Simulation summary

melt-quenched amorphous InGaZnO$_{4}$ (quench rate 270 K/ps), 12 O atoms (those within 4 Å of the defect) at an O vacancy holding one H (charge +1; as H on metal; the missing O was bonded to 2 In, 1 Ga and 1 Zn; nearest metals Ga at 1.8 Å, Zn at 2.2 Å, In at 2.6 Å, In at 2.8 Å and Ga at 3.3 Å) / r2SCAN (remark: not checked against measurements; a learned potential made the glass; without the cell's charged background, about 0.2 eV higher per unit of positive charge) / initial-state ⟨E$_{B}$(defect) − E$_{B}$(no defect)⟩ for the O 1s level of the same atoms: 0.10 eV